At the r2SCAN with a full core hole level, an O atom (neighbours Ga at 2.00 Å (which has 5 O), In at 2.11 Å (4 O), Zn at 2.14 Å (4 O), In at 2.26 Å (5 O); 2.76 Å from the defect) at an O vacancy (charge +2; the missing O was bonded to 2 In, 1 Ga and 1 Zn; nearest metals Ga at 2.0 Å, Zn at 2.0 Å, In at 2.2 Å, In at 2.7 Å and In at 2.8 Å) in amorphous InGaZnO4 of low density (5.53 g/cm³) (1 eV broadening, energy scale calibrated to ZnO's measured peak) (remark: not checked against measurements; a learned potential made the glass) shows a peak cross-section of the O K-edge absorption (1st of 5 peaks) of 0.82 Mb, a peak cross-section of the O K-edge absorption (2nd of 5 peaks) of 0.88 Mb, a peak cross-section of the O K-edge absorption (3rd of 5 peaks) of 0.79 Mb, a peak cross-section of the O K-edge absorption (4th of 5 peaks) of 0.72 Mb and a peak cross-section of the O K-edge absorption (5th of 5 peaks) of 0.46 Mb.

According to DD-r2SCAN, the C-vacancy pair (C_O–V_O) in beta-Ga₂O₃ [C2/m] (first O site 4-coordinate by Ga, mean 2.01 Å, second O site 3-coordinate by Ga, mean 1.87 Å, spin-only moments 1 μB (charge +3) and 0 μB (charge +2)) (remark: one charge is never the lowest (negative U); the pair isn't bound at some charges; such values missed their lab check) has a relaxation energy (charge +3, from the geometry of charge +2) of 1.27 eV, a Huang Rhys factor (charge +3, from the geometry of charge +2) of 31, an effective phonon energy (charge +3, along the +3/+2 configuration coordinate) of 35 meV, a relaxation energy (charge +2, from the geometry of charge +3) of 1.36 eV, a Huang Rhys factor (charge +2, from the geometry of charge +3) of 31 and an effective phonon energy (charge +2, along the +3/+2 configuration coordinate) of 39 meV.

At the r2SCAN+rVV10 level, Si0.5Ge0.5(100)-(2×1), with one H on each dimer atom, after adsorbing 2.4 HCl per nm² (1.23 nm² cell) (remark: a rebuilt layer, which a real surface needn't reach; one random arrangement of the alloy) shows a mean H-Ge bond length (added H bonded to 1 Ge) of 1.536 Å.

At the transition-state theory with Eckart tunneling on CCSD(T)//ωB97X-D3(BJ) level, the reaction of TiF₄ with CH₃SH to form Ti(CH₃S)F₃ and HF in the gas phase (remark: the same calculation in ωB97M-V missed its lab check on rates; its basis overbinds saddles with such heavy atoms, so the barrier is probably too low) shows a log10 of the rate constant in cm³ molecule⁻¹ s⁻¹ (100 °C, high-pressure limit) of -24.2, a log10 of the rate constant in cm³ molecule⁻¹ s⁻¹ (200 °C, high-pressure limit) of -22.0, a log10 of the rate constant in cm³ molecule⁻¹ s⁻¹ (300 °C, high-pressure limit) of -20.5 and a log10 of the rate constant in cm³ molecule⁻¹ s⁻¹ (400 °C, high-pressure limit) of -19.4.

At the rev-vdW-DF2 on r2SCAN+rVV10 geometries level, one H2O molecule in a-Y₂Si₂O₇ (most stable location in one simulation box, center-to-nearest-atom distance in undisturbed glass: 2.37 Å, shortest contact: H···O 1.75 Å) (remark: not checked against measurements; a learned potential made the glass; for the intact gas, which may also react with the glass) shows a solution energy (from the free gas, negative if bound) of -0.92 eV.

At the DD-r2SCAN level, a Ti dopant on a B site in cubic BAs (lowest formation energy configuration for each q) (remark: not checked against measurements) shows an isotropic principal value of the elastic dipole (positive if it expands the crystal) (charge -1, Fermi level at the valence band top) of 18.8 eV.

According to rev-vdW-DF2, the bond-breaking step CH₃CH₂I* → CH₃CHI* + hydrogen adatom on molybdenum (110) with a preadsorbed PF₃ density of 3.6 nm⁻² (surface cell area 1.12 nm²) (remark: this method missed its lab check on clean surfaces' barriers; the path may rise further; only an estimate, as no saddle converged; further bonds break past the saddle; the top lies below the separated reactants or products) has an activation barrier from the adsorbed reactant of 0.64 eV and a reverse activation barrier from the separately adsorbed products of -1.07 eV.

According to ωB97M-V//ωB97X-D3(BJ), the gas-phase dissociative electron attachment e⁻ + PMe2(OiPr) → PMe2 + OiPr⁻ (remark: not checked against measurements) has a thermochemical threshold energy at 0 K of 1.98 eV.

At the DFT (r2SCAN) level, an O atom (bonded to 1 Ga and 2 Zn; 3.95 Å from the defect) at interstitial H (charge +1; as a hydroxyl; nearest metals Zn at 2.4 Å, Zn at 2.4 Å, Zn at 2.5 Å, Zn at 2.6 Å and Zn at 2.8 Å) in amorphous gallium zinc oxide with an atomic Ga:Zn ratio of 1:5 (remark: such values missed their lab check; a learned potential made the glass; includes a lasting rearrangement of the glass) shows a quadrupole coupling C_Q of ¹⁷O of 4.43 MHz and a field-gradient asymmetry η of 0.51.

At the rev-vdW-DF2//r2SCAN+rVV10 level, the etch step (*Ge)(*GeH)2GeH + F2(g) → (*Ge)(*GeH)2GeF + HF(g) (F2 replacing H) on Ge(110), with one H on each top Ge atom (1.36 nm² cell) (remark: not checked against measurements) shows a reaction energy (from the separated reactants to the separated products) of -5.87 eV.

According to PBEsol ΔSCF on r2SCAN+rVV10 geometries, a surface Zr atom (bonded to 6 O, and to Cl of the adsorbate; 1.6 Å below the adsorbate-free surface's top heavy atom) beside the adsorbed product of the step O-H* + TaCl5 → O-TaCl4* + HCl on hydroxylated monoclinic ZrO2(-111), with 4.5 bridging OH per nm² (coverage 0.75 per nm²) (remark: its lab check passed, but had no case like this; the product may have lower forms; less sure for a transition metal in a compound) has a core-level Zr 3d5/2 binding-energy shift (relative to the substrate's own line) of -0.20 eV.

According to rev-vdW-DF2, O diffusion into the Si-terminated (112) surface of tetragonal WSi₂ (adsorbed oxygen at 4.8 atoms per nm² (4 per cell), only the most loosely bound atom leaving the adlayer, from its most favorable surface site to its most favorable site at most 2.15 Å below the surface) (remark: not checked against measurements; a lower route may have been missed; the saddle leads to a state with another adatom moved; not the effective barrier, as the route passes a lower minimum that would trap the atom) has an energy of the saddle point relative to the starting site (without zero-point energy) of 2.59 eV.